Calculated properties

Crystal, Space group, System, Theory, Remark, Result
K₂N₂F, C2/m, -, PBEsol, -, lowest optical phonon frequency at Γ (imaginary shown as negative) 104.2 1/cm
C14 Laves phase KNa₂ (10-10) surface, -, 19.0 Å film, r2SCAN, -, electronic density of states near the Fermi level (within about 0.2 eV) 0.517 states/eV per atom
Na2PdNiO4, P2/m, "Cu substituting for Pd, 16.7% Cu", HSE06, -, electronic density of states near the Fermi level (within about 0.4 eV) 0.016 states/eV per atom; total spin magnetic moment of the cell 13 μ_B; largest local spin magnetic moment μ_spin 1.727 μ_B
LaYO4, Cm, "(010) surface, 4.0 Å film", r²SCAN+D3(BJ), -, electron affinity 0.9 eV
Mg₂Cd₃SSe₄, R3m, -, HSE06, -, calculated band gap 2.0 eV
FeZrAs2, P4/nmm, -, PBEsol+DMFT, -, maximum dynamically screened moment of a d shell in the paramagnetic state 0.248 μ_B; maximum equal-time d-shell moment 1.719 μ_B
Ta₂NbWS₈, Pmm2, "neutral missing Ta atom (site 2 of 2), 24-atom cell, from the pure elements", PET-OMat-S (machine-learned potential), doubtful: it includes the strain energy of another functional's geometry, formation enthalpy 5.7 eV
SrRhCoO₆, P312, "neutral interstitial Co, 27-atom cell, from the pure elements", r2SCAN, -, formation enthalpy -4.1 eV
Fe₅CoNi₄ (110) surface, P4/mmm, 7.0 Å film, PET-OMat-S (machine-learned potential), -, surface formation energy 2.5 J m-2
Ag₄Al₅ (100) surface, I4/mmm, 12.8 Å film, r2SCAN, -, surface formation energy 0.8 J m-2
CdHgS₂ (11-20) surface, R3m, 8.3 Å film, PBEsol, -, calculated band gap 1.1 eV
Sr4Ca3Au2, C2/m, "(010) surface, 6.2 Å film", BEEF-vdW, -, vacuum work function 2.9 eV
4H-Ge, P63/mmc, "Mo substituting for Ge (site 2 of 2), 1 in 32", LDA, doubtful: it includes the strain energy of another functional's geometry, substitutional energy 3.3 eV
ScRhAu2, I4/mmm, -, PBEsol, -, heat of formation -0.7 eV per atom
YScAsSe, R3m, "neutral As vacancy, 28-atom cell, from the pure elements", PET-OMAD-S (machine-learned potential), -, formation enthalpy 3.9 eV
L12 VCo₃, -, "W substitutional on vanadium, 1 in 8", optB88-vdW, -, electronic density of states near the Fermi level (within about 0.4 eV) 0.967 states/eV per atom